DFT results

| Compound | Space group | Case | Theory | Remark | Result |
|---|---|---|---|---|---|
| Gd0.875Y0.125NbO4 | C2/c | random alloy | r2SCAN | - | E_mix 0.3 meV/atom; regular-solution coefficient of the mixing energy 0.017 eV per shared site; calculated density 6.69 g cm⁻³; excess volume relative to Vegard's law 0.0 % |
| Fe0.25Ni0.75Si | P2_13, no. 198 | random alloy | r2SCAN | - | E_mix -44.9 meV/atom; regular-solution coefficient of the mixing energy -0.479 eV per shared site; calculated density 6.54 g cm⁻³; excess volume relative to Vegard's law -1.5 % |
| Sc0.5Y0.5VO4 | I4_1/amd, no. 141 | random alloy | r2SCAN | - | E_mix 10.2 meV/atom; regular-solution coefficient of the mixing energy 0.245 eV per shared site; calculated density 4.02 g cm⁻³; excess volume relative to Vegard's law 0.1 % |
| Ni0.938Zn0.062O | Fm-3m, no. 225 | random alloy | r2SCAN+U | - | E_mix 1.5 meV/atom; regular-solution coefficient of the mixing energy 0.051 eV per shared site; calculated density 6.79 g cm⁻³; excess volume relative to Vegard's law 0.0 % |
| Ni0.625Mg0.375TiO3 | R-3, no. 148 | random alloy | r2SCAN+U | - | E_mix -1.1 meV/atom; regular-solution coefficient of the mixing energy -0.023 eV per shared site; calculated density 4.62 g cm⁻³; excess volume relative to Vegard's law 0.0 % |
| V0.5Nb1.5O5 | C2/c, no. 15 | random alloy | r2SCAN | - | E_mix 10.2 meV/atom; regular-solution coefficient of the mixing energy 0.191 eV per shared site; calculated density 4.99 g cm⁻³; excess volume relative to Vegard's law 0.5 % |
| Ti0.875Ir0.125O2 | Pbca, no. 61 | random alloy | r2SCAN | - | E_mix 22.2 meV/atom; regular-solution coefficient of the mixing energy 0.608 eV per shared site; calculated density 5.01 g cm⁻³; excess volume relative to Vegard's law 0.2 % |
| W1.5Fe0.5B | I4/mcm | random alloy | r2SCAN | The cell didn't keep the structure that is given, since the atoms of one kind of site moved 0.16 Å together, so its values are those of a distorted form | E_mix 70.9 meV/atom; regular-solution coefficient of the mixing energy 0.567 eV per shared site; net spin moment ms 0.40 Bohr magnetons per atom; calculated density 14.96 g cm⁻³; excess volume relative to Vegard's law 1.9 % |